Simulation summary

BaCu2Sb2 [P4/nmm] / DFT-r2SCAN / α_sol (flat surface) 50 % / −ε_1/ε_2 at 555 nm 0.00 / optical reflectivity at a wavelength of 555 nm 39 % / light transmittance τ_v of a layer of thickness 10 nm under daylight illumination 34 % / difference in reflectivity between polarization directions at a wavelength of 555 nm 10 points / E_p,mid/E_p,max of the three principal plasma energies 1
C2GeTi3 MAX phase / isotropic Eliashberg theory in PBEsol / isotropic Eliashberg T_c 0.0 K
AsHPd [Imma, #74] / DFT-r2SCAN / total magnetic moment per atom 0.0 μB per atom
BIS3Tl4 [Cm, #8] / DFT-r2SCAN / formation energy per atom -0.5 eV/atom
Cd4CsP3 [P4/mmm, #123] / DFT-HSE06 / calculated E_gap 1.2 eV
half-Heusler RuTeZr / DFT-r2SCAN / total magnetic moment per atom 0.0 μB per atom
AsNb6Pd [Pm-3, #200] / DFT-PBEsol / total magnetic moment per atom 0.0 μB per atom
ε-InNi / DFT-PBEsol / electrical resistivity due to phonon scattering at room temperature along the least resistive direction 3.46 μΩ cm / resistivity anisotropy ρ_max/ρ_min 6.87 / 300 K nanowire resistivity for a square cross section 8 nm on a side 8.5 μΩ cm
CdMgSe6Si2 [C2, #5] / DFT-r2SCAN / calculated Kane parameter E_p for the transition across the lowest direct bandgap 2.81 eV
CaSbZn [P63/mmc, #194] / DFT-r2SCAN / density 5.09 g/cm³ / E_hull (compound itself excluded from the hull) 19 meV/atom / E_coh per atom 2.82 eV/atom / total density of states (TDOS) at E_F 0.03 per eV per atom
Ba2AsBr [R-3m] / r²SCAN+rVV10 / volume 38 Å³/atom
AsNSr3 [P63/mmc, #194] / DFT-HSE06 / calculated E_gap 1.2 eV